First-principles data

RPBE gives monoclinic Ga₄Al₂P₅As (space group Cm) a conduction-band effective mass of 0.14 m0. DFT-PBE gives PbSi2N4 (space group I-42d) a conduction-band effective mass of 0.27 m0.